Simulation summary

- LiMg3Cu4Sb4 (P-43m, No. 215), (1 0 0) slab: r²SCAN surface formation energy 0.98 J m⁻²